K2TlNpF8 (I-4m2)
functional: r2SCAN meta-GGA
E_f: -3.21 eV/atom

Zr6SiAs2 (P-62m)
functional: r2SCAN meta-GGA
E_f: -0.98 eV/atom

Ag2AuIn (I4/mmm)
functional: r2SCAN meta-GGA
E_f: -0.12 eV/atom

ScV2Ga4 (I4/mmm)
functional: r2SCAN meta-GGA
E_f: -0.51 eV/atom

Mn4N3 (I4/mmm)
functional: r2SCAN meta-GGA
E_f: -0.56 eV/atom

AgN2Br (Amm2)
functional: r²SCAN+rVV10
E_f: -0.14 eV/atom

Sr2Pd5Ga5 (Pmmm)
functional: r2SCAN meta-GGA
E_f: -0.68 eV/atom

Ti4MnGa3 (Pmm2)
functional: r2SCAN meta-GGA
E_f: -0.37 eV/atom

CaYPt2P2 (P-3m1)
functional: r2SCAN meta-GGA
E_f: -1.40 eV/atom

La2Pt3AgGe4 (P-4m2)
functional: r2SCAN meta-GGA
E_f: -0.91 eV/atom

Cs(H3PO4)(H2PO4) (P21/c)
functional: r2SCAN meta-GGA
E_f: -1.80 eV/atom

PdAu (Pmma)
functional: r2SCAN meta-GGA
E_f: -0.08 eV/atom

Sr2MgTaO6 (Fm-3m)
functional: r2SCAN meta-GGA
E_f: -3.01 eV/atom

SrCu4Al6 (P-6m2)
functional: r2SCAN meta-GGA
E_f: -0.29 eV/atom

CsHfSe2F (P21/m)
functional: r²SCAN+rVV10
E_f: -2.26 eV/atom

Sr2NiCuGa2 (Ibam)
functional: r2SCAN meta-GGA
E_f: -0.33 eV/atom

Mn3InI8 (R-3m)
functional: r²SCAN+U+rVV10
E_f: -0.75 eV/atom

Na3Pa2NpTe6 (C2/m)
functional: r²SCAN+rVV10
E_f: -1.15 eV/atom

La2NTe (P4/nmm)
functional: r²SCAN+rVV10
E_f: -1.76 eV/atom

Ba3CaY3Te8 (R-3m)
functional: r²SCAN+rVV10
E_f: -1.85 eV/atom

Ti2CoAl3 (P63/mmc)
functional: r2SCAN meta-GGA
E_f: -0.46 eV/atom

La3ZnSi2 (Pnma)
functional: r2SCAN meta-GGA
E_f: -0.67 eV/atom

Ba2CaPd4In3 (P-4m2)
functional: r2SCAN meta-GGA
E_f: -0.68 eV/atom

Na2BaMg(PO4)2 (P-3m1)
functional: r2SCAN meta-GGA
E_f: -2.80 eV/atom